Computed values

Calculations on an As dangling bond backed by one each of As, Ga and In, with a SH group added, near the interface of Al$_{2}$O$_{3}$ on As-terminated In$_{0.5}$Ga$_{0.5}$As(001) (0.9 Å inside the In$_{0.5}$Ga$_{0.5}$As from interface 1, where its top As-terminated (001) surface meets Al$_{2}$O$_{3}$) with r2SCAN (remark: one site in one model; the passivant also bonds to other atoms; this method missed its lab check) yield a S-H bond length (charge state 0) of 1.360 Å, a harmonic S-H stretch wavenumber (charge state 0) of 2414 cm-1, an anharmonic S-H stretch wavenumber (charge state 0) of 2222 cm-1, a harmonic S-D stretch wavenumber (charge state 0) of 1734 cm-1 and an anharmonic S-D stretch wavenumber (charge state 0) of 1636 cm-1.